LuSi in Cmcm, #63, 0.2 at.% excess Lu
functional: r2SCAN + transition-state theory with r2SCAN vibrations
remark: this method missed its lab check on diffusion in compounds; a lower path may exist
Arrhenius activation energy at 300 °C of the net-transport (not tracer) diffusivity of Lu (along c): 2.33 eV
log10 of the net-transport (not tracer) diffusivity of Lu in cm²/s at 100 °C (along c): -35.5
log10 of the net-transport (not tracer) diffusivity of Lu in cm²/s at 300 °C (along c): -24.4
log10 of the net-transport (not tracer) diffusivity of Lu in cm²/s at 400 °C (along c): -21.4
prefactor of the net-transport (not tracer) diffusivity of Lu (along c): 0.0001 cm²/s
activation volume of the net-transport (not tracer) diffusivity of Lu (along c): 0.35 atomic volumes